DFT results

* Ba₄Au₂Sc₂HfO₈ in C2/m: r²SCAN formation energy -3.0 eV per atom
* CaGd₂O₄ in Fd3̄m: r²SCAN bulk modulus 114 GPa